Task: estimate the rev-vdW-DF2//r2SCAN+rVV10 result for the reaction CH3* + H* → CH4(g) (recombinative desorption) at the two atoms of one dimer (Ge-CH3 and Ge-H) on otherwise bare Si(001)-(2×1) (A = 2.36 nm² per surface cell) (remark: r2SCAN+rVV10 missed its lab check on barriers; a higher saddle may lie on the way; other bonds change too; the surface rearranged as it relaxed).
Answer: E_a 2.01 eV and barrier for the back reaction of the adsorbed products 1.52 eV